Computed values

Ba3MoN4 (barium molybdenum nitride) in Pbca, #61 was studied in r2SCAN meta-GGA, where its volume equals 21.5 Å³ per atom. Within r2SCAN meta-GGA, Ca7Pt24SbO48 in Cmmm, #65 (no spin) is found to have a formation energy of -1.17 eV per atom.